Calculated properties

With HSE06, we obtain for a Ga-on-Zn antisite defect complexed with an In monovacancy in monoclinic InGaZnO4 (P2/m, #10) (with its cations ordered, in its lowest form at each charge) (remark: not checked against measurements) a (1−/2−) double acceptor level above the valence band of 1.29 eV, a pressure derivative of the (-1/-2) level position above the valence-band maximum of -6 meV/GPa and a linear pressure coefficient of E_CBM − ε(-1/-2) of 29 meV/GPa.
With HSE06, we obtain for Co on Al's site in wurtzite AlN (P63mc) (remark: less sure for a partly filled d or f shell; the host's gap may be too narrow; this method missed its lab check) a (1+/0) donor level above the valence band of 0.58 eV, a (1+/0) donor level below the conduction band of 5.02 eV, a (0/1−) acceptor level above the valence band of 2.09 eV and a (0/1−) acceptor level below the conduction band of 3.51 eV.
Calculations on a P substitutional on N in α-Si3N4 (on the 6c site with 3 Si neighbours at a mean 1.73 Å) with HSE06 (remark: the host's gap may be too narrow) yield a (2+/1+) double donor level above the valence band of 0.63 eV, a (2+/1+) double donor level below the conduction band of 5.50 eV, a (1+/0) donor level above the valence band of 0.97 eV, a (1+/0) donor level below the conduction band of 5.16 eV, a (0/2−) transition level above the valence band of 4.98 eV and a (0/2−) transition level below the conduction band of 1.16 eV.
With DD-RSH-CAM + a hydrogenic model with r2SCAN's band mass, we obtain for an interstitial Ag atom in 4H-SiC (P6_3mc, #186) (remark: a lower state may be missing; less sure for a partly filled d or f shell; this method missed its lab check) a (1+/0) donor level above the valence band of 3.29 eV and a (1+/0) donor level below the conduction band of 0.05 eV.
Calculations on an Os substitutional on Zr in m-ZrO2 (net spin 1 μB at charge +3 and 2 μB at charge +2) with HSE06 (remark: the host itself traps this carrier about as well) yield a (3+/2+) triple donor level above the valence band of 0.68 eV and a (3+/2+) triple donor level below the conduction band of 4.61 eV.
Calculations on an O monovacancy complexed with an O monovacancy in alpha-quartz GeO2 (P3_121, #152) (in its lowest form at each charge) with DD-r2SCAN (remark: its two charges lie on unlike sites or axes; not checked against measurements) yield a (0/1−) acceptor level above the valence band of 6.67 eV, a pressure derivative of the (0/-1) level position above the valence-band maximum of 55 meV/GPa and a linear pressure coefficient of E_CBM − ε(0/-1) of -7 meV/GPa.
With HSE06, we obtain for Ta on Hf's site in monoclinic HfO2 (P21/c) (in its lowest form at each charge) (remark: not checked against measurements) a (0/1−) acceptor level above the valence band of 5.18 eV, a pressure derivative of the (0/-1) level position above the valence-band maximum of 18 meV/GPa and a linear pressure coefficient of E_CBM − ε(0/-1) of -17 meV/GPa.
With r2SCAN+rVV10+SOC, we obtain for Mo-site Ni in free-standing 2H-MoSe2 single layer (remark: such values missed their lab check) a (1−/2−) double acceptor level above the valence band of 1.80 eV, a (1−/2−) double acceptor level below the conduction band of -0.33 eV and a (-1/-2) charge transition level relative to the vacuum level of -3.68 eV.
Calculations on a single Zn atom inserted into an amorphous SiCN:H network with 39 at.% H (mean over cells' lowest sites) with r2SCAN+rVV10 on r2SCAN geometries (remark: not checked against measurements; the glass is a bond-switching model) yield a (2+/0) transition level above the valence band of 0.76 eV.
Calculations on a Ti substitutional on La in hexagonal La2O3 with DD-RSH-CAM (remark: less sure for a partly filled d or f shell; r2SCAN misplaces the host's 4f levels; the host's gap may be too wide; this method missed its lab check) yield a (1+/0) donor level above the valence band of 4.57 eV, a (1+/0) donor level below the conduction band of 1.71 eV, a (0/2−) transition level above the valence band of 5.59 eV, a (0/2−) transition level below the conduction band of 0.69 eV, a (2−/4−) transition level above the valence band of 5.88 eV and a (2−/4−) transition level below the conduction band of 0.40 eV.
Calculations on hydrogen interstitial embedded in the layer of an unsupported 2H-MoS2 monolayer with dielectric-dependent range-separated hybrid r2SCAN (remark: the same atoms are lower as another defect; such values missed their lab check) yield a (1+/0) donor level above the valence band of 1.78 eV, a (1+/0) donor level below the conduction band of 0.98 eV and a (+1/0) charge transition level relative to the vacuum level of -4.88 eV.
Calculations on Pt on Si's site in α-quartz SiO2 (P3221) (net spin 2 μB at charge 0 and 1 μB at charge -1) with r2SCAN (remark: this method missed its lab check) yield a (0/1−) acceptor level above the valence band of 2.75 eV and a (0/1−) acceptor level below the conduction band of 3.86 eV.